Simulation summary

Compound, Space group, System, Functional, Remark, Result
CaF2, Fm-3m, N on F's site, HSE06, -, PL band width W(300 K) for hole capture by the -1 state 0.78 eV
cubic scandia, "Ia-3, No. 206", B_O, DD-RSH-CAM, an unsure finite-size correction, PL band width W(300 K) for hole capture by the +4 state 0.71 eV
InAl7N8, Cm, "interstitial P, an ordered alloy", HSE06, a lower state may be missing; this method missed its lab check on levels, PL band width W(300 K) for electron capture by the +1 state 0.61 eV
monoclinic ZrO2, P21/c, Mn on Zr's site, DD-RSH-CAM, this method missed its lab check on levels, PL band width W(300 K) for electron capture by the -1 state 0.87 eV
Pb2ZrTiO6, R3m, Nb on Zr's site, HSE06, a charge may not be stable; this method missed its lab check on levels, PL band width W(300 K) for hole capture by the 0 state 0.64 eV
rutile titanium dioxide, "P42/mnm, No. 136", Co_i, HSE06, a lower state may be missing; this method missed its lab check on levels, PL band width W(300 K) for electron capture by the +4 state 0.61 eV
monoclinic Al7GaN8, "Cm, No. 8", "Ru_i, alloy with ordered site occupancies", HSE06, a lower state may be missing; this method missed its lab check on levels, PL band width W(300 K) for hole capture by the +1 state 0.72 eV
cubic aluminum antimonide, "F-43m, No. 216", Sn_Sb, HSE06, may be too deep; a lower state may be missing; not checked against measurements, PL band width W(300 K) for electron capture by the 0 state 0.25 eV
In3AlAs4, P-43m, "Sn on As's site, an ordered alloy", HSE06, not checked against measurements, PL band width W(300 K) for electron capture by the 0 state 0.25 eV
monoclinic Al7ScN8, "Cm, No. 8", "B_i, alloy with ordered site occupancies", DD-RSH-CAM, a lower state may be missing; this method missed its lab check on levels, PL band width W(300 K) for hole capture by the +2 state 0.81 eV
α-gallium(III) oxide, -, Fe_Ga, DD-RSH-CAM, a charge may not be stable; this method missed its lab check on levels, PL band width W(300 K) for electron capture by the +1 state 0.76 eV
tetragonal zinc orthostannate, "P4122, No. 91", Ag_Sn, DD-RSH-CAM, -, PL band width W(300 K) for electron capture by the 0 state 0.70 eV
wurtzite GaN, P63mc, Mn on Ga's site, DD-RSH-CAM, this method missed its lab check on levels, PL band width W(300 K) for electron capture by the 0 state 0.55 eV
alpha-AlF3, R-3c, interstitial Na, DD-RSH-CAM, a lower state may be missing; this method missed its lab check on levels, PL band width W(300 K) for hole capture by the 0 state 1.22 eV
tetragonal BaTiO3, P4mm, interstitial Al, DD-RSH-CAM, the perfect host is probably unstable at 0 K; a lower state may be missing; this method missed its lab check on levels, PL band width W(300 K) for hole capture by the +2 state 0.83 eV
rhombohedral indium gallium zinc oxide, "R3m, No. 160", Ba_Ga, DD-RSH-CAM, a lower state may be missing; this method missed its lab check on levels, PL band width W(300 K) for electron capture by the 0 state 0.63 eV
monoclinic hafnia, "P21/c, No. 14", K_i, DD-RSH-CAM, the carriers may be the host's own; a lower state may be missing; this method missed its lab check on levels, PL band width W(300 K) for hole capture by the 0 state 0.54 eV
α-aluminum oxide, "R-3c, No. 167", Ba_Al, DD-RSH-CAM, a lower state may be missing; this method missed its lab check on levels, PL band width W(300 K) for electron capture by the 0 state 0.87 eV
2H-molybdenum ditelluride, "P63/mmc, No. 194", Al_Mo, HSE06, not checked against measurements, PL band width W(300 K) for electron capture by the 0 state 0.22 eV
wurtzite zinc oxide, "P63mc, No. 186", P_O, DD-RSH-CAM, this method missed its lab check on levels, PL band width W(300 K) for hole capture by the -1 state 0.51 eV
h-boron nitride, -, Ti_B, DD-RSH-CAM, this method missed its lab check on levels, PL band width W(300 K) for hole capture by the 0 state 0.67 eV
zinc-blende GeSi, "F-43m, No. 216", W_Ge, HSE06, -, PL band width W(300 K) for hole capture by the -1 state 0.17 eV
HfZrO4, Cmmm, Au on Zr's site, HSE06, -, PL band width W(300 K) for hole capture by the -2 state 0.76 eV
alpha-silicon nitride, -, "La_Si, Wyckoff position 6c, coordinated by 4 N at an average distance of 1.74 Å", HSE06, not checked against measurements, PL band width W(300 K) for electron capture by the 0 state 0.73 eV